CH$_{4}$ on GaAs(110) with full OH coverage of the top Ga atoms and full H coverage of the top As atoms (one per atom), molecular adsorption, coverage 0.74 nm⁻² by r2SCAN+rVV10 (remark: the surface is metastable, as it has a lower form) -> closest nonbonded contact between adsorbate H and surface O 2.58 Å, largest-magnitude change in C-H bond length on adsorption (signed) 0.003 Å